Computed values

Calculations on PrGaSe2 [Pm] with PBEsol yield a mean distance from the Pr site to its 9 nearest neighbours of 3.031 Å.